Ga6Hg2CdHf3 in C2/m, No. 12, at 12 gigapascals / DFT-PBEsol / electronic density of states near the Fermi level (within about 0.4 eV) 0.290 states/eV per atom
TaSe2 in P-6m2 / r2SCAN+D3(BJ) / electronic density of states near the Fermi level (within about 0.4 eV) 0.635 states/eV per atom
Cr6TaGe6 in P6/mmm, No. 191 / SOGGA / electronic density of states near the Fermi level (within about 0.4 eV) 0.911 states/eV per atom
Zn8La2SrBa5 in I4/mmm, No. 139 / DFT (r2SCAN) (remark: doubtful) / electronic density of states near the Fermi level (within about 0.4 eV) 0.806 states/eV per atom
Na2CoSe2 in Ibam, spins parallel / DFT-PBEsol (remark: doubtful) / electronic density of states near the Fermi level (within about 0.4 eV) 0.703 states/eV per atom / spin polarisation near the Fermi level -42.26 %
Sn3Hg6In2Sr4Ge5 in Fmm2, No. 42 / hybrid DFT (HSE06) / electronic density of states near the Fermi level (within about 0.4 eV) 0.227 states/eV per atom
In8Rh4Pd2SrBa in P2/m, No. 10 / hybrid DFT (HSE06) / electronic density of states near the Fermi level (within about 0.4 eV) 0.405 states/eV per atom
In5AlN4P2 in P3m1, +1% uniaxial strain along [11-20] / AM05 / electronic density of states near the Fermi level (within about 0.4 eV) 0.091 states/eV per atom
Ag14RuCo in Cmmm, No. 65 / DFT (r2SCAN) / electronic density of states near the Fermi level (within about 0.4 eV) 0.413 states/eV per atom / spin polarisation near the Fermi level -29.06 % / largest atomic spin magnetic moment 1.977 Bohr magnetons
Pt5Cu2Al7 in Cmmm / BEEF-vdW / electronic density of states near the Fermi level (within about 0.4 eV) 0.254 states/eV per atom
Fe3MoTa4 in I4/mmm, No. 139 / DFT-PBEsol / electronic density of states near the Fermi level (within about 0.4 eV) 0.766 states/eV per atom / spin polarisation near the Fermi level 38.81 % / largest atomic spin magnetic moment 1.071 Bohr magnetons
AgPS in Pnma, No. 62 / WC / electronic density of states near the Fermi level (within about 0.4 eV) 0.069 states/eV per atom
Mo2NbSiC4 in P3m1, No. 156, P3m1 configuration, 20% heteroatomic pairs / mBEEF / electronic density of states near the Fermi level (within about 0.4 eV) 0.465 states/eV per atom
NiPt9Mg2 in P4/mmm, No. 123 / hybrid DFT (HSE06) / electronic density of states near the Fermi level (within about 0.4 eV) 0.678 states/eV per atom / shear modulus (VRH average) 82.77 GPa / Young's modulus (Voigt–Reuss–Hill average) 221.1 GPa / second-order elastic constant C11 297.3 GPa / second-order elastic constant C12 189.7 GPa / second-order elastic constant C13 183.7 GPa
Mo3TiS2Se6 in P3m1, No. 156 / r2SCAN+D3(BJ) / electronic density of states near the Fermi level (within about 0.4 eV) 0.129 states/eV per atom
PbInAu4Ag2Mg4 in P2/m, No. 10 / DFT-PBEsol / electronic density of states near the Fermi level (within about 0.4 eV) 0.284 states/eV per atom
TiZrN2 in C2/m, No. 12 / mBEEF / electronic density of states near the Fermi level (within about 0.4 eV) 0.392 states/eV per atom
GeIn4STe6 in P-3m1, No. 164, biaxially strained by -3% in the (0001) plane / WC / electronic density of states near the Fermi level (within about 0.4 eV) 0.336 states/eV per atom
Al8SiCN4S2 in Amm2, No. 38, uniaxial strain ∥ [100]: -1.5% / MS0 / electronic density of states near the Fermi level (within about 0.4 eV) 0.111 states/eV per atom
Ta3HfBe8 in Fmmm, No. 69 / DFT (LDA) / electronic density of states near the Fermi level (within about 0.4 eV) 0.367 states/eV per atom
BiAu2In in Pmma, No. 51 / DFT (r2SCAN) / electronic density of states near the Fermi level (within about 0.4 eV) 0.377 states/eV per atom / energy difference ΔE with respect to the Pmmn ordered configuration 27.43 meV atom⁻¹
GeSn11 in P31m, No. 157, strained +3% in shear between [0001] and [1-100] / DFT (r2SCAN) / electronic density of states near the Fermi level (within about 0.4 eV) 0.060 states/eV per atom / ΔE vs. the undeformed cell 2.049 meV atom⁻¹ / shear stress τ 0.638 GPa
VHf3S2Se6 in P3m1, No. 156 / SOGGA11 / electronic density of states near the Fermi level (within about 0.4 eV) 0.280 states/eV per atom / spin polarisation near the Fermi level 70.16 % / largest atomic spin magnetic moment 1.135 Bohr magnetons
niobium monoboride in Pnma, No. 62 / hybrid DFT (HSE06) / electronic density of states near the Fermi level (within about 0.4 eV) 0.178 states/eV per atom
Ru3CoSc4C8 in I-42m, No. 121, at 1.5 gigapascals / hybrid DFT (HSE06) / electronic density of states near the Fermi level (within about 0.4 eV) 0.329 states/eV per atom
VAg3Sc3S8 in R-3m, No. 166 / HISS / electronic density of states near the Fermi level (within about 0.4 eV) 0.388 states/eV per atom / spin polarisation near the Fermi level 15.42 % / largest atomic spin magnetic moment 1.881 Bohr magnetons
Co2La2SiGeP2 in P2_1/m, No. 11, in the ferromagnetic phase / hybrid DFT (HSE06) / electronic density of states near the Fermi level (within about 0.4 eV) 0.266 states/eV per atom / spin polarisation near the Fermi level 31.98 % / largest atomic spin magnetic moment 1.836 Bohr magnetons
Bi2SnHg in Fm-3m, No. 225 / DFT-PBEsol / electronic density of states near the Fermi level (within about 0.4 eV) 0.550 states/eV per atom
Ru2PuSi2 in Fmmm, No. 69 / DFT (LDA) (remark: not the ground state) / electronic density of states near the Fermi level (within about 0.4 eV) 1.833 states/eV per atom / largest atomic spin magnetic moment 4.664 Bohr magnetons
IrUGe2 in Immm, No. 71 / PBEsol+SOC (remark: doubtful) / electronic density of states near the Fermi level (within about 0.4 eV) 1.409 states/eV per atom / largest atomic spin magnetic moment 1.557 Bohr magnetons / maximum absolute m_orb over all atomic sites 2.426 Bohr magnetons
Ga5Sb3N7As in P3m1 / TASK / electronic density of states near the Fermi level (within about 0.4 eV) 0.294 states/eV per atom
Cu7W6 in R-3m, No. 166, uniaxial strain ∥ [1-100]: +1% / DFT-PBEsol / electronic density of states near the Fermi level (within about 0.4 eV) 0.716 states/eV per atom / ΔE vs. the undeformed cell 0.648 meV atom⁻¹ / uniaxial stress (+ tensile, − compressive) 1.812 GPa